Calculated properties

Calculations on SiIOH on the Mo/Si-terminated (110) surface of tetragonal MoSi2 with rev-vdW-DF2 (remark: some starts fell apart, so it may be short-lived) yield a shortest Si(adsorbate)–Si(surface) bond length of 2.40 Å, a closest Si(ads)–Mo(surf) contact of 2.46 Å, a closest I(ads)–Mo(surf) contact of 2.88 Å, an intra-adsorbate O–H bond length of 0.97 Å, an intra-adsorbate O–Si bond length of 1.66 Å and an intra-adsorbate Si–I bond length of 2.82 Å.
Calculations on SiHI2 on Si-precovered (11.8 nm⁻²), Si-terminated TaSi2(10-12) (1.53 nm² of surface per periodic cell) with rev-vdW-DF2 yield a shortest Si(adsorbate)–Si(surface) bond length of 2.33 Å, a max. I-Si bond length (adsorbate) of 2.48 Å and an intra-adsorbate Si–H bond length of 1.49 Å.
With rev-vdW-DF2, we obtain for SiH2Cl on Si-terminated C54 TiSi2(111) with preadsorbed CH3 (10.3 nm⁻²) (1.36 nm² of surface per periodic cell) (remark: the surface itself rearranges; the layer has a lower arrangement that the search missed; may include a further rebuilding of the surface) a shortest Si(adsorbate)–Si(surface) bond length of 2.35 Å, a closest Si(ads)–Ti(surf) contact of 2.69 Å, a closest H(ads)–Ti(surf) contact of 1.90 Å, a max. Si-H bond length (adsorbate) of 1.57 Å and an intra-adsorbate Si–Cl bond length of 2.12 Å.
Calculations on SiH3SiHSiH3 adsorbed on Si-terminated NbSi2(10-12) precovered with 6.5 Br per nm² (1.53 nm² of surface per periodic cell) with rev-vdW-DF2 (remark: the surface itself rearranges; the layer rearranges into a higher form than its reference, and a lower one may exist; an adsorbed state may be short-lived) yield a shortest Si(adsorbate)–Si(surface) bond length of 2.38 Å, a max. Si-H bond length (adsorbate) of 1.50 Å and a longest Si-Si bond length in the adsorbate of 2.36 Å.
Calculations on SiH2CH3 on EtCp-precovered (1.9 nm⁻²) Ni/Si-terminated NiSi(111) (1.54 nm² of surface per periodic cell) with rev-vdW-DF2 yield a shortest Si(adsorbate)–Si(surface) bond length of 2.36 Å, an intra-adsorbate C–H bond length of 1.10 Å, an intra-adsorbate C–Si bond length of 1.89 Å and an intra-adsorbate Si–H bond length of 1.50 Å.